Calculated properties

Compound	Space group	Case	Functional	Remark	Result
cubic RbO4I	F-43m	pressurized to 6 GPa	GGA-PBE	doubtful	calculated band-gap energy 1.77 eV
triclinic Mg2Cd2ZnHgTe6	P1	-	PET-OMAD-S (machine-learned potential)	-	VRH shear modulus G 13.11 GPa; Young's modulus (Voigt–Reuss–Hill average) 35.38 GPa; frequency of the highest optical mode at Γ in the computed cell 261.4 cm⁻¹; E − E(C2 order, 50% unlike pairs) 0.177 meV atom⁻¹; ν (Hill average) 0.350; longitudinal sound speed in the polycrystalline material 3.214 km/s